Simulation summary

Compound & Symmetry & System & Theory & Result \\
\hline
Ag1 Al1 O8 Pt3 & R3m & - & PBE & effective mass of electrons 1.08 m_e \\
SnPb$_{4}$Ge$_{5}$ & I$\bar{4}$m2 & - & PBEsol & heat of formation 0.23 eV per atom \\
Heusler LuCu2In & Fm-3m & at 15 GPa & r2SCAN & mean density of states in a window of roughly ±0.2 eV centred on E$_{F}$ 0.283 states/eV per atom; Fermi-surface average of v$_{F}$ 7.377 10⁵ m/s \\
RuCo$_{3}$Si$_{4}$ & R3 & - & PBE & magnetization M 0.12 μB per atom \\
BaSrBi & I4/mmm & biaxially strained by -2% in the (001) plane & PBE+rVV10L & computed E$_{gap}$ 0.00 eV \\
Ag3CdNiSe4 & P-43m & spins alternating (001) planes & PBE & magnetization M 0.00 μB per atom \\
Sb$_{2}$CoFeO$_{6}$ & R3 & - & PBEsol & maximum atom-resolved spin moment 3.634 μ_B \\
willemite-II Si3N4 & I-43d & -1.5% biaxial strain in the (111) plane & SCAN & E$_{strained}$ − E$_{unstrained}$ 9.426 meV atom⁻¹; ⟨σ$_{∥}$⟩ (tension positive) -10.28 GPa \\